ferroelectric orthorhombic HfO₂, Ti on the Hf site next to C on the O site, lowest-energy configuration for each charge state
functional: HSE06
remark: the pair may not be bound; the supercell may bias an open shell's anisotropy; its two charges lie on unlike sites or axes; not checked against measurements
transition level above the valence band top at a hydrostatic volume change of -1.5% (-2/-3): 5.099 eV
transition level above the valence band top at a hydrostatic volume change of +1.5% (-2/-3): 4.831 eV
transition level above the valence band top at -2% biaxial strain in the (001) plane (-2/-3): 5.206 eV
transition level above the valence band top at +2% biaxial strain in the (001) plane (-2/-3): 4.761 eV
transition level above the valence band top at -1% strain under uniaxial stress along [100] (-2/-3): 4.974 eV
transition level above the valence band top at +1% strain under uniaxial stress along [100] (-2/-3): 4.945 eV

amorphous oxide with a metal composition of In:Ga:Zn = 2:1:3, O atom (bonded to 3 Zn; 4.00 Å from the defect) at an O vacancy holding two H (charge +2; as one H on metal and a hydroxyl; the missing O was bonded to 1 In and 3 Zn; nearest metals Zn at 1.7 Å, Zn at 2.2 Å, Zn at 2.2 Å, In at 2.5 Å and Zn at 3.0 Å)
functional: LAK on r²SCAN geometries
remark: such values missed their lab check; a learned potential made the glass
quadrupole coupling C_Q of ¹⁷O: -1.97 MHz

the reaction Rh(acac)(CO)2* + O* → Rh(CH3C(O)CHC(CH2)O)(CO)2* + OH* on Rh(211), acac: acetylacetonate
functional: rev-vdW-DF2
remark: this method missed its lab check
activation barrier from the separately adsorbed reactants: 1.36 eV

TiCl₄ on fluorinated cubic bixbyite In₂O₃(111) at 10.1 F nm⁻², coverage 0.56 per nm², reacted: TiFCl4 (with F from the surface, on In and O)
functional: rev-vdW-DF2//r²SCAN+rVV10
remark: not checked against measurements; one of several forms of this termination; other products may be lower
reactive adsorption energy from the gas (negative if exothermic): -1.53 eV

dissociation of ReO₃(NH₂)⁺ into ReO₃ and NH₂⁺ in the gas phase
functional: ωB97M-V//ωB97X-D3(BJ)
remark: not checked against measurements
dissociation energy at 0 K: 4.16 eV

cleavage of the VCl₂–O bond in gas-phase VOCl₂
functional: ωB97M-V//ωB97X-D3(BJ)
remark: not checked against measurements; unsure, as CCSD(T) disagrees
bond dissociation energy at 0 K: 5.47 eV

amorphous In-Ga-Zn oxide (In:Ga:Zn = 1:2:1), Ga atom (bonded to 4 O; to 5 O without the defect; 3.97 Å from the defect) at an O vacancy holding one H (charge +1; as H on metal; the missing O was bonded to 1 In, 2 Ga and 1 Zn; nearest metals Ga at 1.8 Å, Ga at 2.1 Å, In at 2.2 Å, Zn at 2.4 Å and Zn at 3.6 Å)
functional: r2SCAN
remark: not checked against measurements; a learned potential made the glass; without the cell's charged background, about 0.2 eV higher per unit of positive charge; with the core hole its sign may differ
initial-state Ga 1s binding-energy shift (relative to its element's mean in the defect-free film): 0.52 eV
initial-state Ga 1s binding-energy shift (relative to the same atom without the defect): 0.56 eV

gaseous Ta(SiH3)F4, name: tetrafluoro(silyl)tantalum
functional: B2GP-PLYP-D3(BJ)//ωB97X-D3(BJ)
remark: not checked against measurements
vertical ionization energy: 10.60 eV
adiabatic ionization energy (the cation is rearranged): 8.40 eV
vertical electron affinity: 0.72 eV
adiabatic electron affinity: 1.41 eV
anion vertical detachment energy: 2.09 eV

Mn at the Σ5 (001) twist grain boundary in fcc Ir, one solute atom per 0.74 nm²
functional: r2SCAN
remark: not checked against measurements
free-surface segregation energy from a substitutional site in bulk Ir (negative if bound) (solute left where the cleavage finds it): -0.36 eV

cleavage of the MoFCl₂–Cl bond in gas-phase MoFCl₃
functional: PBE0-D3(BJ)//ωB97X-D3(BJ)
remark: not checked against measurements
bond dissociation energy at 0 K: 3.39 eV

SiC [F-43m, no. 216], In on Si's site at the extrinsic stacking fault on (111), net charge -1 e
functional: HSE06 on r²SCAN geometries
remark: not checked against measurements
segregation energy (on the site nearest the fault plane, negative if bound, from the side of the polar fault on which the guest's energy is lower): 0.070 eV
segregation energy (on the lowest site near the fault, negative if bound, from the side of the polar fault on which the guest's energy is lower): -0.035 eV

Y–Sc co-doped polar o-phase ZrO₂ (Pca2_1) with Y on 3.12% and Sc on 3.12% of cation sites, compensated by vacancies on 1.56% of O sites, zero stress, single Zr₃₀YScO₆₃ SQS cell, homogeneous polarization switching with polar and spacer layers interchanged
functional: LDA
remark: not checked against measurements
switching barrier: 32.7 meV per formula unit
energy of the reversed state relative to the start, with the dopants left in place: 19.0 meV per formula unit
spontaneous polarization (half the charge switched along c): 50.9 μC/cm²

Ge(111), with one F on each top Ge atom, etch step (*Ge)3GeF + HF(g) → (*Ge)2GeF2 + *GeH (HF breaking the Ge-Ge back bond), 1.25 nm² cell
functional: r²SCAN+rVV10
remark: a structure isn't fully relaxed
zero-point correction to the transition-state energy (relative to the separated reactants): -0.07 eV
zero-point correction to the adsorption energy before reaction: 0.08 eV
zero-point correction to the reaction energy (from the separated reactants to the product): 0.01 eV

solid Al(C9H11F6N2O)(Me)2 (C9H11F6N2O has SMILES CN(C)CCN=C(C=C([O-])C(F)(F)F)C(F)(F)F), hypothetical molecular crystal isostructural with the In analogue, space group P21/c, 4 f.u. per primitive cell, ordered approximation to a disordered crystal
functional: rev-vdW-DF2
remark: this method missed its lab check on differences between like compounds; probably too high, as the crystal has no thermal expansion or disorder
sublimation entropy at 298 K and 1 bar: 230 J/(mol K)

bare RuAl (110) substrate, surface Ru atom (bonded to 6 Al and 4 Ru; level with the surface's top heavy atom; one of 8 alike)
functional: r²SCAN on r²SCAN+rVV10 geometries
Bader charge of Ru (ground state): -1.76 e
Bader charge of Ru (with the core hole, counting its charge): -1.59 e

gaseous SiH2(SMe2), name: (dimethyl sulfide)dihydridosilicon
functional: binary-encounter-Bethe (BEB) theory on Hartree-Fock orbitals with an ωB97M-V threshold
remark: not checked against measurements
peak total electron-impact ionization cross section: 14.0 Å²
electron energy at the peak of the ionization cross section: 62 eV

orthorhombic perovskite PbZrO₃ [Pbam, no. 55], Au on the Zr site
functional: r²SCAN with HSE06 band edges
remark: spin-orbit coupling matters here, and is left out; less sure for a partly filled d or f shell; the host's gap is unsure
transition level above valence band (+1/-1): 1.21 eV
transition level below conduction band (+1/-1): 2.65 eV
transition level above valence band (-1/-3): 1.34 eV
transition level below conduction band (-1/-3): 2.51 eV

Li-Sc co-doped wurtzite ZnO with 16.7% Li and 16.7% Sc on the cation sites, zero pressure, one Zn₃₂Li₈Sc₈O₄₈ SQS
functional: r²SCAN+rVV10
density: 4.856 g/cm³
effective polar phonon frequency (perpendicular to c): 400 cm-1
effective polar phonon frequency (along c): 306 cm-1

bare Co(0001) surface, Mo(C6H6)2 adsorbed, supercell area of 0.84 nm²
functional: transition-state theory on r²SCAN+rVV10
remark: a structure isn't fully relaxed; crowded by its periodic images; the adsorbed molecule has a nearly broken bond
Arrhenius activation energy of molecular desorption (250 °C): 2.10 eV
log10 of the prefactor of molecular desorption in s⁻¹ (250 °C): 16.9
log10 of the rate constant of molecular desorption in s⁻¹ (150 °C): -8.2
log10 of the rate constant of molecular desorption in s⁻¹ (250 °C): -3.4
log10 of the rate constant of molecular desorption in s⁻¹ (350 °C): -0.1
log10 of the rate constant of molecular desorption in s⁻¹ (450 °C): 2.2

gas-phase ion-pair formation e⁻ + WOF4(OMe2) → WOF4⁻ + Me2O⁺ + e⁻
functional: ωB97M-V//ωB97X-D3(BJ)
remark: not checked against measurements
thermochemical threshold energy at 0 K: 8.17 eV

bare Ru(0001) surface, reaction Hf(OtBu)4 → C16H35HfO4* + H* (by C-H scission; Hf(OtBu)4 = tetrakis(tert-butoxo)hafnium) at a full inhibitor layer of butanal (bound by butanal → C4H7O* + ½ H2; 3.8 per nm²), less one molecule per cell,, cell footprint 1.57 nm², gas pressure set to 10 Pa
functional: transition-state theory on r²SCAN+rVV10
remark: not checked against measurements; with estimated vibrations
Arrhenius activation energy of the reaction from the adsorbed state (250 °C): 0.71 eV
log10 of the prefactor of the reaction from the adsorbed state in s⁻¹ (250 °C): 11.4
log10 of the rate constant of the reaction from the adsorbed state in s⁻¹ (250 °C): 4.5
log10 of the reverse rate constant in s⁻¹ (250 °C): 5.8
log10 of the reaction probability per collision (250 °C): -5.2

Mo(CO)₆ adsorption on diamond(100)-(2 × 1) with both dimer atoms each bearing one H, molecularly adsorbed at 0.99 per nm²
functional: HSE06-D3//r²SCAN+rVV10
remark: not checked against measurements
adsorption energy (negative if bound): -0.42 eV

gaseous GeH2(OMe)2, name: dimethoxygermane
functional: r²SCAN-D4//ωB97X-D3(BJ)
remark: not checked against measurements
vertical ionization energy: 9.57 eV
adiabatic ionization energy: 9.27 eV

amorphous oxide with a metal composition of In:Ga:Zn = 2:2:1, O atom (bonded to 1 In, 2 Ga and 1 Zn; 3.88 Å from the defect) at interstitial H (charge -1; as H on metal; nearest metals In at 1.8 Å, In at 1.9 Å, Ga at 2.7 Å, Ga at 3.2 Å and In at 3.4 Å)
functional: LAK on r²SCAN geometries
remark: such values missed their lab check; a learned potential made the glass; usually not the lowest form at this charge
quadrupole coupling C_Q of ¹⁷O: -3.19 MHz